Computed values

RPBE run on unsaturated bond on a Ga atom bonded to three N atoms, close to the interface of SiO2 on the polar faces of Al0.25Ga0.75N, 0.6 Å into the Al0.25Ga0.75N from interface 1, the metal face, (0001), of Al0.25Ga0.75N against SiO2, total charge 0, reaction: among the atoms of Ga• + H2S, a step that breaks Ga-O and S-H and forms Al-S, Ga-O and O-H (remark: one path at one site in one model; not checked against measurements) finished: E_IS relative to neutral DB + H2S(g) = 1.03 eV, final-state energy, E_FS, with the bare neutral dangling bond and H2S in the gas phase as the energy zero = 0.70 eV